Calculated properties

Formula & Case & Theory & Result \\
\hline
TiF4 adsorbed on α-cristobalite SiO2(101) with 4.9 single silanols per nm² & coverage 0.61 per nm², intact & r2SCAN+rVV10 & energy cost of deforming the surface to its adsorbed geometry 0.38 eV; adsorbate preparation energy 0.77 eV; interaction energy (E$_{int}$) of the distorted fragments, adsorbate and surface -2.24 eV; adsorption energy contribution from nonlocal vdW correlation -0.21 eV; ΔZPVE upon adsorption 0.03 eV; highest normal-mode wavenumber of the adsorbate in the harmonic approximation 757 cm⁻¹ \\
ZnEt2 adsorbed on chlorinated monoclinic HfO2(-111), with 2.3 terminal Cl and 6.9 bridging Cl per nm² & not dissociated, surface concentration 0.76E14 cm-2 & r2SCAN+rVV10 & energy cost of deforming the surface to its adsorbed geometry 0.01 eV; adsorbate preparation energy 0.02 eV; interaction energy (E$_{int}$) of the distorted fragments, adsorbate and surface -0.58 eV; adsorption energy contribution from nonlocal vdW correlation -0.36 eV \\